Computed values

P42/mnm SnO2(100) on R-3m RbLaO2(10-14) / r2SCAN+rVV10 / work of separation per unit area 0.489 J m-2 / shortest distance across the interface 2.80 Å / interface dipole (ID) 2.14 eV
tetragonal NbAs (101)/cubic Li3Sb (110) stack, coincidence cell 3 / r2SCAN+rVV10 (remark: this method failed a lab check: work of separation) / work of separation per unit area 1.28 J m-2